First-principles data

Sr4P2Se (Fd-3m), at 300 K / r²SCAN+rVV10 / phonon frequency below which 50% of the heat is carried: 36 cm-1 / phonon frequency below which 90% of the heat is carried: 103 cm-1